Computed values

With HSE06 hybrid DFT, we obtain for Au₃Ag₇ (space group No. 12) (remark: doubtful: it includes the strain energy of another functional's geometry) a heat of formation of -0.05 eV atom⁻¹.
With optB88-vdW, we obtain for HfBi3 (space group Cmcm) a computed electronic band gap of 0.00 eV.